Relaxed structures from a DFT study of an O vacancy near the interface of Hf0.5Zr0.5O2/SiO2 on Si(001)

They can include metastable forms and reference structures, such as a clean host or a free molecule. Learned potentials proposed many of the starting structures, and made any amorphous part.

A periodic cell (H4Hf17O129Si122Zr16, charge +1, net moment 1 μB), relaxed in HSE06:
288
Lattice="10.8885 0 0 0 10.8885 0 1.0861 -0.355 38.0228" pbc="T T T"
O 2.809 2.671 0.138
O 8.283 8.088 0.223
Si 3.954 3.824 0.317
Si 3.905 9.216 0.349
Si 1.553 1.668 0.417
Si 9.376 9.289 0.401
Si 7.169 6.937 0.54
Si 1.725 6.996 0.512
Si 7.438 1.799 0.607
Si 9.122 3.549 0.644
Si 2.753 10.851 1.6
Si 5.593 2.762 1.686
Si 2.904 5.42 1.726
Si 5.515 8.133 1.703
Si 0.126 8.178 1.721
Si 8.359 0.022 1.789
Si 8.259 5.354 1.847
Si 10.934 2.704 1.851
Si 4.194 1.318 2.969
Si 1.475 4.105 3.089
Si 4.252 6.753 3.124
Si 9.688 6.762 3.088
Si 1.465 9.543 3.086
Si 6.904 9.521 3.051
Si 9.717 1.275 3.228
Si 6.856 4.078 3.189
Si 5.543 -0.007 4.403
Si 2.856 2.691 4.379
Si 8.291 8.143 4.404
Si 2.852 8.156 4.407
Si 8.284 2.688 4.466
Si 0.15 5.447 4.477
Si 5.568 5.444 4.55
Si 0.183 10.841 4.554
Si 6.913 1.331 5.79
Si 1.541 1.366 5.832
Si 4.18 4.043 5.805
Si 9.663 4.067 5.81
Si 1.507 6.814 5.801
Si 6.969 6.81 5.84
Si 4.213 9.513 5.791
Si 9.652 9.474 5.813
Si 8.294 -0.022 7.133
Si 5.573 2.704 7.145
Si 2.851 5.442 7.146
Si 2.886 -0.004 7.183
Si 11.039 2.719 7.168
Si 8.325 5.432 7.186
Si 11.025 8.134 7.171
Si 5.591 8.174 7.169
Si 9.654 1.341 8.493
Si 4.256 1.359 8.539
Si 1.503 4.103 8.516
Si 6.935 4.058 8.509
Si 4.229 6.784 8.509
Si 1.503 9.505 8.51
Si 6.967 9.529 8.525
Si 9.684 6.789 8.554
Si 10.998 -0.039 9.839
Si 2.902 2.77 9.849
Si 5.64 0.012 9.886
Si 8.291 2.692 9.864
Si 5.593 5.428 9.871
Si 11.045 5.435 9.904
Si 2.891 8.163 9.867
Si 8.314 8.165 9.892
Si 1.509 1.362 11.078
Si 9.632 4.07 11.206
Si 1.533 6.813 11.235
Si 6.936 6.8 11.229
Si 4.3 9.517 11.207
Si 6.977 1.346 11.302
Si 4.266 4.091 11.283
Si 9.654 9.525 11.28
Si 2.92 0.074 12.405
Si 11.015 2.642 12.436
Si 2.924 5.51 12.612
Si 8.293 5.454 12.58
Si 5.636 8.17 12.639
Si 11.064 8.172 12.59
Si 8.286 -0.046 12.707
Si 5.632 2.722 12.666
Si 1.489 4.031 13.705
Si 1.627 9.602 13.758
Si 4.236 1.3 13.928
Si 9.746 1.315 13.938
Si 9.688 6.811 13.933
Si 6.972 4.115 14.033
Si 4.218 6.908 14.059
Si 6.964 9.47 14.159
Si 2.592 2.517 15.062
Si 10.898 5.177 15.058
Si 0.53 0.191 15.174
Si 8.692 2.969 15.187
Si 3.249 8.768 15.217
Si 5.058 10.392 15.232
Si 5.827 5.765 15.322
Si 8.211 7.845 15.471
O 1.53 1.404 15.611
O 9.804 4.086 15.67
O 7.032 6.766 15.775
H 0.799 5.801 16.142
O 3.041 3.339 16.394
O 8.15 2.209 16.53
H 5.329 -0.067 16.634
O 11.19 10.265 16.584
O 5.109 5.406 16.74
O 2.477 8.66 16.694
O 8.888 8.101 16.961
Si 1.28 9.376 17.539
Si 2.586 3.398 17.94
O 6.478 3.57 17.949
Si 7.864 2.742 18.023
O 10.031 5.94 18
O 1.069 4.003 18.073
Si 5.307 4.662 18.145
Si 9.782 7.528 18.195
O 11.217 8.267 18.231
O 9.228 3.501 18.506
O 2.661 1.913 18.551
O 3.82 4.212 18.64
Si 10.506 4.519 18.63
O 1.968 10.268 18.706
O 7.486 1.531 18.998
O 5.922 5.596 19.324
Si 2.07 0.778 19.51
O 9.031 7.769 19.648
O 0.573 1.284 19.904
O 6.678 10.117 20.007
O 10.737 4.763 20.209
Si 7.55 0.582 20.281
O 9.138 0.274 20.49
Si 6.393 5.231 20.826
O 2.947 0.632 20.859
Si 10.409 1.052 21.075
O 7.847 4.605 21.116
Si 9.235 8.023 21.236
Hf 6.031 8.825 21.318
O 5.32 4.189 21.488
O 6.378 6.699 21.536
O 10.407 8.978 21.618
O 7.095 1.254 21.671
O 3.302 5.801 21.733
Zr 9.752 4.503 21.818
O 10.061 2.438 21.916
O 4.189 8.278 21.975
O 9.373 6.624 22.107
O 7.887 8.593 22.051
O 2.884 3.197 22.207
Si 3.933 4.405 22.245
O 1.595 7.726 22.212
O 11.074 0.316 22.363
Si 3.06 7.222 22.44
O 5.483 10.276 22.623
Hf 3.158 1.085 22.758
O 11.317 4.826 23.178
Zr 0.733 9.272 23.15
O 2.632 10.02 23.31
Zr 7.614 6.66 23.355
Hf 6.62 0.887 23.555
O 4.91 1.941 23.594
O 1.63 1.86 23.756
O 3.889 4.618 23.906
O 6.499 5.043 23.887
Hf 10.476 1.595 23.96
O 8.449 2.016 24.043
O 8.89 4.913 23.98
O 3.378 7.232 24.113
O 5.914 7.632 24.117
Hf 1.881 3.866 24.206
Zr 4.482 9.23 24.165
Zr 10.473 6.071 24.747
O 11.511 7.882 24.725
O 10.679 -0.203 24.788
O 8.763 7.487 24.814
Hf 5.074 5.956 25.05
O 6.275 10.196 24.951
O 3.75 0.352 25.145
Zr 7.557 3.653 25.071
O 11.045 3.102 25.299
O 1.422 5.522 25.488
O 6.606 1.728 25.555
Zr 4.571 2.233 25.735
O 2.744 3.055 25.944
O 5.63 4.058 26.013
Hf 2.181 7.355 26.07
O 3.739 8.8 26.087
O 6.749 6.313 26.382
O 9.837 6.048 26.643
O 3.795 6.08 26.594
O 8.679 9.805 26.572
Zr 6.88 -0.205 26.803
Hf 8.359 7.624 26.806
Hf 10.587 10.495 26.823
O 1.516 0.82 26.929
O 1.315 9.164 26.945
O 8.039 3.786 26.976
Zr 3.08 10.512 26.961
O 9.997 1.515 27.123
Hf 0.987 2.761 27.192
O 4.757 0.959 27.399
O 6.619 8.827 27.621
Zr 6.55 4.964 27.94
O 1.904 6.899 28.128
O 10.018 7.96 28.102
O 7.332 1.2 28.215
O 10.448 3.968 28.249
O 2.303 3.804 28.398
Hf 8.938 2.551 28.455
O 4.956 3.736 28.555
Zr 3.404 5.52 28.57
O 8.083 6.209 28.6
Hf 10.012 5.905 28.773
O 5.267 6.451 28.928
O 10.669 10.376 28.935
Zr 0.863 8.577 29.041
O 2.798 9.744 28.966
Zr 5.674 1.952 29.239
O 0.956 1.905 29.442
O 7.348 3.494 29.48
Hf 5.938 8.341 29.455
O 5.508 10.472 29.653
O 3.816 1.535 29.957
O 11.072 6.99 30.23
O 9.296 1.881 30.348
Hf 2.41 2.974 30.272
O 2.901 5.145 30.468
O 7.533 8.201 30.505
Hf 3.723 10.408 30.54
Zr 10.923 0.526 30.665
O 9.611 4.643 30.813
O 4.544 8.503 30.929
O 0.898 9.376 30.994
O 5.901 2.542 31.33
Zr 7.966 3.272 31.485
O 2.021 0.898 31.651
O 1.129 3.645 31.758
Si 10.646 4.452 32.022
O 3.576 3.425 32.149
Hf 11.231 7.8 32.13
Si 7.809 8.46 32.068
O 7.131 4.974 32.182
O 2.495 7.249 32.276
O 9.941 0.142 32.416
O 7.51 10.006 32.391
Zr 2.587 5.201 32.544
O 9.288 7.994 32.455
Si 4.897 2.635 32.608
O 11.302 5.788 32.629
O 7.853 1.745 32.721
O 3.307 9.886 32.654
O 6.591 7.629 32.863
Hf 4.201 8.014 32.915
Si 8.454 0.29 33.027
Si 2.822 0.502 33.027
O 4.321 1.161 32.979
O 4.804 6.007 33.099
O 9.827 3.591 33.157
Si 6.455 5.975 33.215
O 5.462 3.355 33.957
O 11.667 8.09 34.29
O 1.987 0.738 34.358
O 2.337 5.633 34.48
O 8.27 0.084 34.641
O 7.274 5.87 34.614
Si 10.035 3.407 34.814
O 3.424 8.014 34.78
Si 2.11 7.128 35
O 11.559 2.851 35.133
O 8.827 2.5 35.336
O 3.485 2.552 35.383
O 9.706 4.884 35.376
O 9.382 7.392 35.435
Si 1.986 1.9 35.51
Si 5.115 2.808 35.476
O 6.217 1.599 35.603
Si 8.544 6.001 35.617
Si 7.824 1.256 35.662
Si 10.826 8.013 35.776
O 1.179 7.085 36.352
O 5.385 3.802 36.735
O 10.754 9.267 36.795
O 1.878 1.201 36.958
O 7.905 5.933 37.091
H 5.609 9.421 37.14
O 8.144 0.801 37.161
H 10.663 3.596 37.319
O 3.889 7.725 37.895

A periodic cell (H4Hf17O129Si122Zr16), relaxed in HSE06:
288
Lattice="10.8885 0 0 0 10.8885 0 1.0861 -0.355 38.0228" pbc="T T T"
Si 1.979 7.088 0.033
O 2.868 2.683 0.136
O 8.325 8.108 0.215
Si 4.027 3.828 0.281
Si 9.466 9.265 0.269
Si 1.601 1.697 0.414
Si 4.147 9.391 0.378
Si 7.208 6.969 0.504
Si 7.507 1.786 0.574
Si 9.176 3.556 0.608
Si 2.936 5.496 1.533
Si 0.291 8.124 1.453
Si 2.835 0.018 1.592
Si 5.671 2.772 1.649
Si 8.478 0.009 1.713
Si 5.634 8.194 1.731
Si 0.101 2.74 1.838
Si 8.314 5.373 1.79
Si 9.812 6.795 2.943
Si 4.268 1.362 2.953
Si 1.557 4.179 2.994
Si 4.273 6.787 3.024
Si 1.524 9.506 2.958
Si 7.03 9.566 3.038
Si 6.92 4.099 3.143
Si 9.775 1.286 3.183
Si 2.92 2.751 4.319
Si 2.901 8.174 4.344
Si 8.416 8.157 4.329
Si 5.623 0.02 4.367
Si 8.341 2.701 4.422
Si 0.216 5.485 4.397
Si 5.595 5.469 4.464
Si 0.252 10.818 4.459
Si 1.6 1.374 5.738
Si 9.73 4.091 5.739
Si 7.034 6.829 5.741
Si 4.274 9.529 5.728
Si 6.974 1.357 5.763
Si 4.239 4.076 5.764
Si 1.562 6.837 5.751
Si 9.73 9.488 5.769
Si 2.942 0.017 7.117
Si 8.357 -0.011 7.088
Si 0.208 2.723 7.095
Si 5.625 2.729 7.108
Si 8.373 5.447 7.115
Si 2.902 5.465 7.104
Si 5.657 8.185 7.099
Si 11.089 8.151 7.135
Si 9.711 1.359 8.446
Si 4.303 1.374 8.493
Si 1.552 4.109 8.461
Si 6.991 4.08 8.465
Si 4.289 6.805 8.459
Si 9.727 6.802 8.501
Si 1.564 9.529 8.465
Si 7.019 9.54 8.475
Si 5.685 0.02 9.84
Si 11.05 -0.023 9.799
Si 8.341 2.706 9.822
Si 2.945 2.78 9.81
Si 5.641 5.443 9.831
Si 2.947 8.18 9.825
Si 11.085 5.438 9.852
Si 8.358 8.172 9.851
Si 1.552 1.377 11.049
Si 4.309 4.104 11.245
Si 9.676 4.082 11.173
Si 1.577 6.82 11.186
Si 6.979 6.811 11.199
Si 4.347 9.532 11.177
Si 9.699 9.535 11.238
Si 7.019 1.357 11.26
Si 2.959 0.085 12.378
Si 11.052 2.653 12.413
Si 5.67 2.73 12.632
Si 2.959 5.518 12.579
Si 8.33 5.46 12.555
Si 5.675 8.176 12.613
Si 11.103 8.172 12.551
Si 8.323 -0.041 12.67
Si 1.525 4.043 13.686
Si 1.662 9.605 13.723
Si 4.27 1.314 13.906
Si 9.774 1.323 13.911
Si 9.724 6.818 13.91
Si 7.004 4.12 14.011
Si 4.25 6.916 14.037
Si 7.001 9.476 14.132
Si 2.618 2.523 15.05
Si 10.925 5.179 15.043
Si 0.554 0.186 15.141
Si 8.714 2.965 15.178
Si 3.275 8.779 15.199
Si 5.091 10.4 15.205
Si 5.851 5.765 15.31
Si 8.243 7.849 15.457
O 1.559 1.396 15.571
O 9.83 4.085 15.643
O 7.059 6.77 15.743
H 0.816 5.8 16.135
O 3.033 3.328 16.399
O 8.173 2.205 16.52
O 11.209 10.264 16.55
H 5.367 -0.059 16.606
O 5.139 5.409 16.732
O 2.498 8.68 16.673
O 8.906 8.097 16.95
Si 1.293 9.386 17.524
O 6.481 3.553 17.92
Si 7.871 2.731 18.02
Si 2.582 3.397 17.95
O 10.043 5.944 18.008
O 1.07 4.014 18.084
Si 5.321 4.653 18.139
Si 9.794 7.533 18.2
O 11.231 8.273 18.208
O 9.229 3.505 18.491
O 2.641 1.921 18.576
O 3.828 4.212 18.622
Si 10.504 4.522 18.652
O 1.967 10.282 18.691
O 7.49 1.524 18.999
O 5.934 5.569 19.328
Si 2.055 0.776 19.535
O 9.041 7.782 19.645
O 11.439 1.261 19.925
O 6.651 10.117 20.019
O 10.715 4.751 20.23
Si 7.528 0.581 20.298
O 9.115 0.27 20.514
Si 6.377 5.219 20.848
O 2.928 0.62 20.88
Si 10.388 1.042 21.106
O 7.826 4.58 21.131
Si 9.215 8.019 21.247
Hf 6.004 8.826 21.343
O 5.289 4.189 21.501
O 6.363 6.694 21.54
O 10.389 8.969 21.636
O 7.06 1.255 21.68
O 3.271 5.789 21.749
O 10.043 2.432 21.936
Zr 9.731 4.495 21.856
O 4.162 8.264 21.971
O 9.335 6.615 22.104
O 7.867 8.595 22.055
O 2.861 3.181 22.223
O 1.571 7.717 22.227
Si 3.902 4.395 22.269
O 11.047 0.305 22.393
Si 3.036 7.213 22.457
O 5.448 10.276 22.638
Hf 3.133 1.075 22.794
O 11.291 4.811 23.209
Zr 0.707 9.254 23.182
O 2.603 10.005 23.327
Zr 7.589 6.661 23.384
Hf 6.59 0.885 23.577
O 4.88 1.936 23.616
O 1.603 1.85 23.783
O 3.855 4.611 23.927
O 6.472 5.046 23.902
Hf 10.448 1.58 24.004
O 8.863 4.904 23.991
O 8.421 2.004 24.058
O 3.356 7.226 24.126
O 5.888 7.631 24.128
Zr 4.453 9.227 24.195
Hf 1.852 3.855 24.251
O 11.482 7.859 24.744
O 10.647 -0.221 24.817
Zr 10.436 6.054 24.802
O 8.729 7.467 24.852
O 6.252 10.191 24.959
Zr 7.515 3.644 25.094
Hf 5.043 5.948 25.079
O 3.721 0.34 25.158
O 11.015 3.086 25.336
O 1.394 5.506 25.522
O 6.574 1.72 25.573
Zr 4.538 2.217 25.777
O 2.711 3.039 25.983
O 5.592 4.045 26.015
Hf 2.163 7.335 26.105
O 3.713 8.789 26.105
O 6.709 6.299 26.409
O 3.769 6.061 26.616
O 8.643 9.772 26.607
O 9.803 6.027 26.681
Zr 6.85 -0.229 26.828
Hf 8.319 7.597 26.864
Hf 10.554 10.467 26.864
O 1.48 0.802 26.96
O 7.995 3.774 26.99
O 1.284 9.142 26.964
Zr 3.04 10.491 26.997
O 9.956 1.49 27.148
Hf 0.95 2.743 27.251
O 4.714 0.933 27.422
O 6.54 8.833 27.649
Zr 6.505 4.951 27.978
O 1.905 6.897 28.148
O 9.974 7.934 28.141
O 7.28 1.172 28.244
O 10.398 3.945 28.285
O 2.254 3.801 28.442
Hf 8.884 2.531 28.473
O 4.919 3.707 28.564
Zr 3.364 5.504 28.636
O 8.041 6.187 28.628
Hf 9.973 5.883 28.85
O 5.22 6.435 28.952
O 2.783 9.724 28.982
O 10.631 10.351 28.956
Zr 0.83 8.533 29.084
Zr 5.611 1.916 29.281
O 0.924 1.901 29.472
O 7.312 3.488 29.501
Hf 5.795 8.36 29.486
O 5.42 10.491 29.72
O 3.749 1.534 29.995
O 11.085 6.945 30.23
Hf 2.364 2.994 30.336
O 9.261 1.888 30.358
O 2.903 5.116 30.527
O 7.403 8.217 30.476
Hf 3.632 10.387 30.611
Zr 10.896 0.506 30.677
O 9.587 4.674 30.861
O 4.445 8.503 31.004
O 0.902 9.368 30.998
O 5.86 2.518 31.343
Zr 7.94 3.262 31.504
O 1.98 0.869 31.693
O 1.085 3.684 31.817
Si 7.741 8.42 32.038
Si 10.611 4.509 32.089
O 3.521 3.394 32.202
O 7.085 4.956 32.179
Hf 11.19 7.86 32.25
O 9.199 7.862 32.304
O 9.899 0.137 32.39
O 2.431 7.204 32.401
O 7.493 9.969 32.4
Si 4.85 2.599 32.616
O 7.819 1.723 32.728
Zr 2.552 5.189 32.694
O 11.269 5.812 32.772
O 3.224 9.85 32.779
O 6.536 7.613 32.867
Si 8.423 0.264 33.022
O 4.278 1.119 32.986
Si 2.764 0.482 33.082
O 4.76 5.978 33.097
Hf 4.092 7.982 33.064
O 9.779 3.607 33.189
Si 6.408 5.965 33.207
O 5.457 3.309 33.95
O 11.215 8.708 34.042
O 1.932 0.779 34.395
O 8.261 0.072 34.639
O 7.22 5.846 34.61
O 2.555 5.313 34.683
Si 9.999 3.437 34.841
O 3.46 7.746 34.943
O 11.532 2.89 35.17
O 9.287 7.455 35.349
O 3.491 2.53 35.415
O 8.811 2.498 35.359
O 9.65 4.902 35.411
Si 1.965 1.94 35.532
Si 5.119 2.785 35.467
Si 10.77 8.147 35.474
O 6.21 1.57 35.622
Si 8.508 6.059 35.584
Si 7.821 1.242 35.657
Si 2.533 6.607 35.69
O 11.852 7.01 35.879
O 5.428 3.801 36.702
O 10.791 9.247 36.696
O 1.876 1.245 36.988
O 7.87 6.004 37.072
O 8.161 0.78 37.154
H 5.913 9.67 37.24
H 10.741 3.619 37.299
O 4.221 7.884 37.844

A periodic cell (H4Hf17O129Si122Zr16), relaxed in HSE06:
288
Lattice="10.8885 0 0 0 10.8885 0 1.0861 -0.355 38.0228" pbc="T T T"
Si 2.03 7.25 0.084
Si 3.441 9.214 0.065
O 2.83 2.697 0.157
O 8.376 8.046 0.201
Si 3.995 3.839 0.279
Si 9.461 9.252 0.275
Si 1.55 1.718 0.422
Si 7.306 6.863 0.51
O 4.994 8.884 0.465
Si 7.485 1.765 0.567
Si 9.174 3.507 0.593
Si 2.944 5.563 1.509
Si 0.276 8.134 1.485
Si 5.639 2.754 1.635
Si 2.688 10.864 1.56
Si 8.455 -0.01 1.715
Si 5.727 8.07 1.693
Si 8.364 5.297 1.814
Si 0.077 2.748 1.852
Si 4.233 1.295 2.885
Si 1.549 4.205 2.965
Si 4.271 6.795 3.025
Si 9.813 6.771 2.957
Si 1.451 9.517 3.012
Si 7.012 9.534 3.028
Si 6.895 4.075 3.138
Si 9.747 1.279 3.184
Si 5.596 -0.005 4.34
Si 2.905 2.725 4.264
Si 8.4 8.133 4.328
Si 2.882 8.181 4.341
Si 8.313 2.688 4.425
Si 0.215 5.472 4.41
Si 5.586 5.463 4.46
Si 0.201 10.825 4.5
Si 6.943 1.335 5.749
Si 1.585 1.381 5.729
Si 4.219 4.052 5.734
Si 9.714 4.078 5.737
Si 7.022 6.814 5.746
Si 4.258 9.522 5.727
Si 1.556 6.832 5.752
Si 9.694 9.471 5.785
Si 2.926 0.016 7.109
Si 8.322 -0.025 7.091
Si 5.605 2.715 7.095
Si 11.081 2.718 7.095
Si 2.892 5.445 7.091
Si 8.362 5.435 7.117
Si 11.074 8.141 7.136
Si 5.641 8.174 7.097
Si 9.692 1.346 8.437
Si 4.286 1.368 8.489
Si 1.537 4.103 8.459
Si 6.974 4.066 8.457
Si 4.276 6.788 8.451
Si 9.715 6.792 8.502
Si 1.549 9.524 8.46
Si 6.994 9.527 8.482
Si 5.664 0.013 9.841
Si 11.033 -0.031 9.794
Si 8.326 2.695 9.817
Si 2.929 2.773 9.807
Si 5.629 5.432 9.826
Si 2.933 8.17 9.815
Si 11.073 5.431 9.854
Si 8.344 8.163 9.851
Si 1.536 1.369 11.045
Si 4.296 4.096 11.242
Si 9.662 4.072 11.169
Si 1.565 6.814 11.184
Si 6.966 6.8 11.196
Si 4.33 9.521 11.174
Si 9.686 9.527 11.236
Si 7.005 1.348 11.257
Si 2.943 0.076 12.375
Si 11.04 2.645 12.41
Si 11.091 8.167 12.549
Si 5.658 2.723 12.629
Si 2.949 5.513 12.577
Si 8.318 5.452 12.553
Si 5.662 8.167 12.61
Si 8.312 -0.048 12.668
Si 1.514 4.036 13.682
Si 1.648 9.599 13.725
Si 4.258 1.307 13.9
Si 9.762 1.316 13.909
Si 9.713 6.811 13.906
Si 6.992 4.112 14.01
Si 4.239 6.908 14.037
Si 6.991 9.468 14.129
Si 2.61 2.519 15.047
Si 10.915 5.174 15.038
Si 0.544 0.183 15.142
Si 8.705 2.96 15.176
Si 3.266 8.774 15.197
Si 5.082 10.394 15.2
Si 5.843 5.76 15.31
Si 8.236 7.843 15.455
O 1.549 1.394 15.57
O 9.82 4.081 15.639
O 7.053 6.764 15.742
H 0.806 5.795 16.131
O 3.031 3.324 16.395
O 8.169 2.202 16.521
H 5.357 -0.063 16.6
O 11.203 10.264 16.554
O 5.136 5.405 16.734
O 2.493 8.679 16.674
O 8.902 8.091 16.949
Si 1.29 9.386 17.526
Si 2.582 3.394 17.948
O 6.482 3.553 17.924
Si 7.872 2.73 18.021
O 10.043 5.942 18.01
O 1.071 4.012 18.081
Si 5.321 4.651 18.142
Si 9.792 7.531 18.199
O 11.227 8.272 18.208
O 9.231 3.503 18.49
O 2.643 1.917 18.573
O 3.828 4.207 18.622
Si 10.506 4.521 18.652
O 1.965 10.28 18.694
O 7.493 1.523 19
O 5.934 5.568 19.33
Si 2.058 0.775 19.536
O 9.042 7.783 19.646
O 11.444 1.263 19.929
O 6.658 10.119 20.023
O 10.72 4.75 20.229
Si 7.534 0.583 20.3
O 9.121 0.273 20.517
Si 6.386 5.221 20.849
O 2.933 0.622 20.881
Si 10.393 1.045 21.11
O 7.835 4.583 21.131
Si 9.223 8.022 21.248
Hf 6.013 8.829 21.347
O 5.299 4.191 21.506
O 6.373 6.697 21.541
O 10.4 8.97 21.635
O 7.067 1.26 21.681
O 3.282 5.792 21.755
O 10.051 2.436 21.94
Zr 9.739 4.498 21.858
O 4.171 8.268 21.976
O 9.344 6.618 22.105
O 7.877 8.599 22.059
O 2.871 3.185 22.227
O 1.581 7.719 22.232
Si 3.913 4.398 22.275
O 11.051 0.307 22.398
Si 3.046 7.216 22.462
O 5.455 10.281 22.641
Hf 3.144 1.078 22.794
O 11.301 4.814 23.211
Zr 0.716 9.257 23.184
O 2.611 10.009 23.329
Zr 7.599 6.666 23.387
Hf 6.599 0.889 23.579
O 4.89 1.942 23.618
O 1.614 1.853 23.785
O 3.865 4.614 23.932
O 6.482 5.051 23.905
Hf 10.46 1.585 24.009
O 8.873 4.909 23.994
O 8.431 2.008 24.061
O 3.367 7.229 24.131
O 5.898 7.637 24.129
Zr 4.463 9.232 24.198
Hf 1.862 3.858 24.254
O 11.494 7.865 24.749
O 10.66 -0.216 24.821
Zr 10.449 6.059 24.803
O 8.742 7.473 24.853
O 6.265 10.196 24.96
Zr 7.526 3.65 25.095
Hf 5.053 5.954 25.084
O 3.733 0.344 25.159
O 11.029 3.091 25.341
O 1.407 5.511 25.524
O 6.585 1.725 25.575
Zr 4.549 2.224 25.777
O 2.723 3.045 25.989
O 5.604 4.051 26.019
Hf 2.175 7.339 26.111
O 3.725 8.794 26.108
O 6.723 6.307 26.41
O 3.782 6.067 26.624
O 8.659 9.779 26.61
O 9.82 6.037 26.684
Zr 6.866 -0.22 26.827
Hf 8.336 7.603 26.865
Hf 10.569 10.474 26.868
O 1.494 0.809 26.963
O 8.009 3.782 26.99
O 1.297 9.148 26.968
Zr 3.053 10.498 26.998
O 9.972 1.497 27.151
Hf 0.967 2.752 27.259
O 4.724 0.944 27.424
O 6.554 8.84 27.644
Zr 6.519 4.96 27.979
O 9.988 7.942 28.148
O 7.293 1.182 28.244
O 1.919 6.906 28.156
O 10.412 3.954 28.286
Hf 8.898 2.54 28.472
O 2.269 3.816 28.452
O 4.934 3.72 28.57
O 8.056 6.194 28.627
Zr 3.379 5.516 28.652
Hf 9.989 5.891 28.856
O 5.239 6.445 28.954
O 2.795 9.736 28.984
O 10.647 10.36 28.96
Zr 0.844 8.541 29.09
Zr 5.626 1.929 29.281
O 0.943 1.913 29.477
O 7.328 3.498 29.502
Hf 5.818 8.367 29.48
O 5.44 10.499 29.717
O 3.766 1.547 30
O 11.102 6.952 30.238
Hf 2.381 3.008 30.347
O 9.279 1.899 30.358
O 2.923 5.128 30.544
O 7.425 8.216 30.47
Hf 3.652 10.401 30.606
Zr 10.914 0.516 30.679
O 9.61 4.689 30.859
O 4.463 8.508 30.992
O 0.915 9.374 31.004
O 5.873 2.534 31.343
Zr 7.96 3.268 31.504
O 1.997 0.879 31.694
O 1.104 3.692 31.828
Si 7.762 8.423 32.031
Si 10.63 4.518 32.089
O 3.534 3.403 32.218
O 7.109 4.963 32.185
O 9.218 7.866 32.308
Hf 11.209 7.866 32.257
O 9.913 0.147 32.389
O 2.453 7.207 32.412
O 7.509 9.973 32.383
Si 4.866 2.608 32.618
O 7.825 1.725 32.722
Zr 2.574 5.2 32.73
O 11.288 5.814 32.788
O 3.248 9.857 32.762
O 6.554 7.619 32.861
Si 8.434 0.268 33.014
O 4.296 1.126 32.985
Hf 4.128 7.992 33.041
Si 2.783 0.484 33.079
O 4.783 5.985 33.101
O 9.786 3.6 33.17
Si 6.431 5.971 33.212
O 5.469 3.316 33.954
O 11.229 8.717 34.048
O 1.949 0.763 34.396
O 8.264 0.068 34.628
O 7.244 5.859 34.615
O 2.613 5.37 34.725
Si 10.011 3.425 34.822
O 3.516 7.802 34.934
O 11.546 2.885 35.14
O 3.496 2.523 35.409
O 8.822 2.492 35.35
O 9.684 4.896 35.382
O 9.323 7.443 35.36
Si 1.97 1.933 35.523
Si 5.122 2.781 35.465
Si 10.793 8.158 35.486
Si 7.826 1.236 35.648
O 6.216 1.57 35.618
Si 8.542 6.046 35.582
Si 2.597 6.684 35.714
O 11.91 7.058 35.901
O 5.414 3.795 36.702
O 10.789 9.259 36.708
H 4.541 9.415 36.713
O 1.855 1.255 36.983
O 8.159 0.764 37.141
O 7.926 5.936 37.074
H 10.729 3.601 37.291
